Simulation summary

| Compound | Space group | Theory | Remark | Result |
|---|---|---|---|---|
| tetragonal Mn2Co2NiPtGa2 | P-4m2 | r²SCAN | metallic, and in good metals electrons carry most of the heat | B/G ratio 2.12; speed of sound (longitudinal) 5.34 km s⁻¹; transverse elastic wave velocity v_t 2.87 km s⁻¹; mean sound speed 3.21 km s⁻¹; θ_Debye 410 K; minimum lattice thermal conductivity κ_min 1.1 W/m-K |
| orthorhombic Ag2SnTe3 | Fdd2 | r2SCAN+rVV10 | - | elastic tensor component C11 59.2 GPa; elastic tensor component C12 27.5 GPa; elastic tensor component C13 36.7 GPa; elastic tensor component C22 66.6 GPa; elastic tensor component C23 37.8 GPa; elastic tensor component C33 49.7 GPa |